Simulation summary

GW (G₀W₀@PBE) run on Te (P3₂21) finished: calculated lowest direct band-gap energy E_dir = 1.206 eV; vs measured: Te (hexagonal, P3121): band gap = 0.33 eV